Simulation summary

compound & symmetry & system & theory & remark & result & observed \\
\hline
PbGe2SnTe5 & P3m1 & - & SCAN & - & D(E) averaged from about 0.2 eV below to about 0.2 eV above E_F 0.464 states/eV per atom & - \\
CsLuC2O6 & C2/c & P = 10 GPa & PBE+D3(BJ) & doubtful & harmonic mean of the directional hole effective masses 2.951 m_e & - \\
CdPSe3 & - & freestanding sheet, strained +1% along both in-plane axes & PBEsol & - & ⟨d_NN⟩ 2.325 Å; height difference Δz between the highest and lowest atoms 3.508 Å; shortest Cd nearest-neighbour distance 2.804 Å; longest Cd bond length in the first coordination shell 2.847 Å & - \\
GaAlSe3 & R-3 & - & PBE & - & D(E) averaged from about 0.2 eV below to about 0.2 eV above E_F 0.010 states/eV per atom & - \\
3R-molybdenum(IV) selenide & - & under biaxial strain of -2% in the (0001) plane & GLLB-SC & - & computed minimum direct band gap 2.030 eV & unstrained MoSe2 (P63/mmc): smallest direct gap = 1.42 eV (bulk) \\
cubic strontium difluoride & - & - & AM05 & - & computed bandgap energy 6.97 eV & - \\
CoPtAl2 & P2/m & +2.25% shear strain between [100] and [010] & PBEsol & - & computed bandgap energy 0.00 eV & - \\
Ge2Sb2O5 & P-3m1 & - & LDA & - & D(E) averaged from about 0.2 eV below to about 0.2 eV above E_F 0.096 states/eV per atom & - \\